First-principles data

ωB97M-V//r2SCAN+rVV10 run on AlN(0001) with θ(NH2) = 0.75 and θ(NH3) = 0.25 per top-layer Al atom, reaction N-H* + Ru(acac)2(CO)2 → N-Ru(acac)(CO)2* + Hacac (Ru(acac)2(CO)2 = bis(acetylacetonato)dicarbonylruthenium), cell footprint 1.00 nm² (remark: not checked against measurements; the polar slab has an unscreened field) finished: reaction energy (from the separated reactants to the adsorbed products) = 0.31 eV, reaction energy (from the separated reactants to the separated products) = 1.02 eV, reaction energy (from the separated reactants to the separated products, with the surface annealed) = -0.38 eV, desorption energy of the gaseous product = 0.71 eV